Simulation summary

[r2SCAN+rVV10] BiClO4Y4 (space group C2/m, no. 12): magnetic moment per atom = 0.00 μ_B/atom
[r2SCAN+rVV10] Cl6Cs4Sn (space group P4/mnc, no. 128): magnetic moment per atom = 0.00 μ_B/atom
[r²SCAN] MgNiO2 (space group P4/mmm, no. 123): magnetic moment per atom = 0.00 μ_B/atom
[r²SCAN] F11KSrZr2 (space group Immm, no. 71): magnetic moment per atom = 0.00 μ_B/atom